Ag₇ScF₁₂ [R-3]
functional: r2SCAN meta-GGA
remark: may be too low, without LO-TO splitting
highest lattice vibrational frequency: 495 cm^-1

I-copper(I) tetrathiomolybdate
functional: r²SCAN+rVV10
gravimetric heat capacity at constant volume (298 K): 0.438 J/g·K

Cs3TiF7 [P4/mbm]
functional: r2SCAN meta-GGA
remark: has imaginary modes
most imaginary phonon frequency: -13 cm^-1
highest lattice vibrational frequency: 642 cm^-1
highest LO phonon frequency at Γ: 637 cm^-1

W₆PCl₁₇ [C2], absolute temperature 300 K
functional: r²SCAN+U+rVV10
cubic anharmonicity of the forces at classical thermal amplitudes as a percentage of the harmonic term: 18
percentage contribution of four-phonon processes to the scattering of heat-carrying phonons: 10
percentage of κ_lat carried by phonon coherences: 11

Mg₂MnTa₂O₈ [C2/c]
functional: r²SCAN+U
calculated energy band gap: 3.44 eV

lithium calcium silicate [I-42m]
functional: r2SCAN meta-GGA
remark: signs depend on the cell's orientation
piezoelectric matrix element d14 (strain-charge form): -6.2 pC/N
piezoelectric matrix element d36 (strain-charge form): -25.2 pC/N

V3GeC [Cmcm]
functional: r2SCAN meta-GGA
ρ(300 K): 52.0 micro-ohm cm

ordered Hg₀.₂Cd₀.₈Te [R3m]
functional: r²SCAN+rVV10 and r²SCAN
average electronic dielectric constant: 8.69